According to DFT (PBEsol), PtNiZn2Y2Ge4 (C222) has a density of states within about 0.4 eV of the Fermi level of 0.230 states/eV per atom, a shear modulus (Hill average) of 53.02 GPa, a Young's modulus (Hill average) of 138.2 GPa, a highest zone-centre vibration of the computed cell of 284.3 cm⁻¹, an energy of mixing from YZnNiGe2 and YZnPtGe2 in the I-4m2 structure of -4.886 meV/atom and a Poisson's ratio (Hill average) of 0.303.
According to optB86b-vdW, SnCu3 (Immm) has a density of states within about 0.4 eV of the Fermi level of 0.258 states/eV per atom.
According to PBEsol+SOC, Ru2CaBa3O9 (P-3m1) has a density of states within about 0.4 eV of the Fermi level of 0.607 states/eV per atom.
At the vdW-DF2 level, MoNbW8 (P-1) shows a density of states within about 0.4 eV of the Fermi level of 0.506 states/eV per atom.
According to rVV10, ordered TiS1.25Te0.75 (P3m1) (under uniaxial strain of +2.4% in the [11-20] direction, other dimensions fixed) has a density of states within about 0.4 eV of the Fermi level of 0.592 states/eV per atom, an energy relative to the unstrained cell of 3.641 meV/atom and a uniaxial stress, positive in tension of 2.183 GPa.
At the TASK level, InGaAlBSb4 (Pm) shows a density of states within about 0.4 eV of the Fermi level of 0.039 states/eV per atom.
At the AM05 level, Y2SbSe (C2/m) shows a density of states within about 0.4 eV of the Fermi level of 0.396 states/eV per atom.
At the HSE06 hybrid DFT level, Sn7Si9 (R3m) (on the lattice of Ge7Si9) shows a density of states within about 0.4 eV of the Fermi level of 0.118 states/eV per atom.
At the r2SCAN meta-GGA level, AlPtGe (F-43m) (remark: doubtful) shows a density of states within about 0.4 eV of the Fermi level of 0.382 states/eV per atom.
At the HSE06 hybrid DFT level, In2Ag4CaSr5 (C2/m) shows a density of states within about 0.4 eV of the Fermi level of 0.519 states/eV per atom.
According to vdW-DF, Hf3NbPd8 (C2/m) (on the lattice of NbV3Pd8) has a density of states within about 0.4 eV of the Fermi level of 0.533 states/eV per atom.
According to rev-vdW-DF2+SOC, ZnPtNi2N (P4/mmm) has a density of states within about 0.4 eV of the Fermi level of 0.696 states/eV per atom.
At the DFT (PBEsol) level, Pt10TaHf (C2/m) (biaxially strained by -1% in the (001) plane) shows a density of states within about 0.4 eV of the Fermi level of 0.734 states/eV per atom and a mean in-plane stress, positive in tension of -3.331 GPa.
At the BEEF-vdW level, NiV5 (P2/m) shows a density of states within about 0.4 eV of the Fermi level of 1.331 states/eV per atom.
According to r2SCAN meta-GGA, Al3Zn2Mg (P2/m) has a density of states within about 0.4 eV of the Fermi level of 0.319 states/eV per atom.
According to SG4, CoGe2 (Fm-3m) (remark: doubtful) has a density of states within about 0.4 eV of the Fermi level of 0.482 states/eV per atom.